DFT results

[r2SCAN] LiVN2 in I-42d: convex hull distance ΔE_hull = 20 meV atom⁻¹, cohesive energy Ec = 4.95 eV atom⁻¹, crystallographic density Dx = 3.17 g/cc
[r2SCAN] ordered W0.375Mo0.625 in Amm2: reflectance (λ = 450 nm) = 58 %, reflectance (λ = 550 nm) = 57 %, reflectance (λ = 633 nm) = 59 %, reflectance (λ = 650 nm) = 58 %
[r2SCAN] K4RhO4 in C2/m: conduction-band effective mass = 13.00 m0
[r2SCAN] Ni4PtZn3 in Pmma: μ_Pt = 0.07 μ_B
[r2SCAN+rVV10] BiF5 in C2/c: ∂Eg/∂p = -47.9 meV/GPa, calculated slope of Eg versus the natural logarithm of volume = 0.96 eV, calculated direct-gap volume deformation potential aV = 1.30 eV, bulk modulus = 20.1 GPa
[r2SCAN] Cu2Zn5Ga12 in C2/m: average Bader volume of Cu = 14.0 Å³, average Bader volume of Zn = 16.2 Å³, average Bader volume of Ga = 18.1 Å³
[r2SCAN+rVV10] Y4GaTe2S in P2/m: atomic volume = 26.2 A^3/atom
[HSE06] K3TmY2S6 in C2/m (remark: 4f levels left out): calculated minimum direct band gap = 3.72 eV
[r2SCAN] Y2MgIn3 in Fmmm: imaginary part of the dielectric constant due to interband transitions at 0.5 eV = 42, imaginary part of the dielectric constant due to interband transitions at 0.75 eV = 37, imaginary part of the dielectric constant due to interband transitions at 1 eV = 26, imaginary part of the dielectric constant due to interband transitions at 1.25 eV = 25, imaginary part of the dielectric constant due to interband transitions at 1.5 eV = 20, imaginary part of the dielectric constant due to interband transitions at 2 eV = 23
[r2SCAN] PdAu5In2 in Pbam: Fermi-level DOS projected onto Pd 4d orbitals (per eV per Pd atom) = 0.34, Fermi-level DOS projected onto Au 5d orbitals (per eV per Au atom) = 0.10, Fermi-level DOS projected onto In 5s orbitals (per eV per In atom) = 0.11, Fermi-level DOS projected onto In 5p orbitals (per eV per In atom) = 0.49
[r2SCAN] Ca2Ru5Ga9 in I4/mmm: average Bader volume of Ca = 12.3 Å³, average Bader volume of Ru = 18.8 Å³, average Bader volume of Ga = 14.8 Å³
[r2SCAN+rVV10 shifted to the HSE06 gap] dilithium 4,4'-biphenyldicarboxylate (C14H8Li2O4): direct-transition absorption onset at α = 1 × 10⁴ cm⁻¹ = 3.70 eV, calculated blueshift of the absorption onset from the bandgap = 0.13 eV, direct-transition absorption onset at α = 10 × 10⁴ cm⁻¹ = 3.71 eV, linear absorption coefficient (direct transitions, 589 nm) = 0.00 per μm, limiting efficiency of a 0.5-micrometre-thick solar cell based on the direct absorption spectrum = 0.5 %